DFT results

V2Rh3Pt4 (C2/m, no. 12) / r²SCAN / principal component of the electric field gradient at the vanadium site 0.83 ×10²¹ V/m² / vanadium electric field gradient (EFG) asymmetry parameter 0.97 / absolute value of the nuclear quadrupole coupling constant of vanadium 1.04 MHz / V NQR frequency ν_NQR (highest line) 0.201 MHz
MgFeV(P2O7)2 (P1, no. 1) / r2SCAN+U / principal component of the electric field gradient at the magnesium site -2.25 ×10²¹ V/m² / magnesium electric field gradient (EFG) asymmetry parameter 0.08 / absolute value of the nuclear quadrupole coupling constant of magnesium 10.8 MHz / Mg NQR frequency ν_NQR (highest line) 3.24 MHz / principal component of the electric field gradient at the iron site -5.83 ×10²¹ V/m² / iron electric field gradient (EFG) asymmetry parameter 1
Th2SbN2 (I4/mmm) / r²SCAN / principal component of the electric field gradient at the thorium site 24.3 ×10²¹ V/m² / thorium electric field gradient (EFG) asymmetry parameter 0.00 / absolute value of the nuclear quadrupole coupling constant of thorium 1828 MHz / Th NQR frequency ν_NQR (highest line) 548 MHz / principal component of the electric field gradient at the antimony site -36.3 ×10²¹ V/m² / antimony electric field gradient (EFG) asymmetry parameter 0.00
YSc2MgPt2 (P-3m1, no. 164) / r²SCAN / principal component of the electric field gradient at the magnesium site -0.60 ×10²¹ V/m² / magnesium electric field gradient (EFG) asymmetry parameter 0.00 / absolute value of the nuclear quadrupole coupling constant of magnesium 2.88 MHz / Mg NQR frequency ν_NQR (highest line) 0.864 MHz
DyPt3B (P4mm) / r²SCAN / principal component of the electric field gradient at the boron site -0.84 ×10²¹ V/m² / boron electric field gradient (EFG) asymmetry parameter 0.00 / absolute value of the nuclear quadrupole coupling constant of boron 0.820 MHz / B NQR frequency ν_NQR (highest line) 0.410 MHz
BaPdScS3 (Cmcm, no. 63) / r²SCAN / principal component of the electric field gradient at the barium site 5.12 ×10²¹ V/m² / barium electric field gradient (EFG) asymmetry parameter 0.49 / absolute value of the nuclear quadrupole coupling constant of barium 29.2 MHz / Ba NQR frequency ν_NQR (highest line) 15.2 MHz / principal component of the electric field gradient at the scandium site 1.17 ×10²¹ V/m² / scandium electric field gradient (EFG) asymmetry parameter 0.15
YbBrCl2 (C2/m, no. 12) / r2SCAN+rVV10 / principal component of the electric field gradient at the bromine site -12.5 ×10²¹ V/m² / bromine electric field gradient (EFG) asymmetry parameter 0.36 / absolute value of the nuclear quadrupole coupling constant of bromine 93.0 MHz / Br NQR frequency ν_NQR (highest line) 47.5 MHz / principal component of the electric field gradient at the chlorine site -4.83 ×10²¹ V/m² / chlorine electric field gradient (EFG) asymmetry parameter 0.12
Y6Al2ON (Fm-3m, no. 225) / r²SCAN / principal component of the electric field gradient at the yttrium site -10.0 ×10²¹ V/m² / yttrium electric field gradient (EFG) asymmetry parameter 0.00 / principal component of the electric field gradient at the aluminum site 0.00 ×10²¹ V/m² / principal component of the electric field gradient at the oxygen site 0.00 ×10²¹ V/m² / principal component of the electric field gradient at the nitrogen site 0.00 ×10²¹ V/m²
Mg8SnBi2 (C2/m, no. 12) / r²SCAN / principal component of the electric field gradient at the tin site 8.77 ×10²¹ V/m² / tin electric field gradient (EFG) asymmetry parameter 0.17 / principal component of the electric field gradient at the bismuth site -11.3 ×10²¹ V/m² / bismuth electric field gradient (EFG) asymmetry parameter 0.89 / absolute value of the nuclear quadrupole coupling constant of bismuth 115 MHz / Bi NQR frequency ν_NQR (highest line) 17.9 MHz
MgAlO(PO4) (P21/c, no. 14) / r²SCAN / principal component of the electric field gradient at the magnesium site 1.78 ×10²¹ V/m² / magnesium electric field gradient (EFG) asymmetry parameter 0.78 / absolute value of the nuclear quadrupole coupling constant of magnesium 8.57 MHz / Mg NQR frequency ν_NQR (highest line) 2.35 MHz / principal component of the electric field gradient at the aluminum site 1.54 ×10²¹ V/m² / aluminum electric field gradient (EFG) asymmetry parameter 0.57
C12H10CoN4O6V2 (P-1) / r2SCAN+rVV10 / principal component of the electric field gradient at the cobalt site -13.3 ×10²¹ V/m² / cobalt electric field gradient (EFG) asymmetry parameter 0.79 / absolute value of the nuclear quadrupole coupling constant of cobalt 135 MHz / Co NQR frequency ν_NQR (highest line) 26.9 MHz
SrIr2In3 (Cmcm, no. 63) / r²SCAN / principal component of the electric field gradient at the strontium site -8.35 ×10²¹ V/m² / strontium electric field gradient (EFG) asymmetry parameter 0.15 / absolute value of the nuclear quadrupole coupling constant of strontium 61.6 MHz / Sr NQR frequency ν_NQR (highest line) 10.2 MHz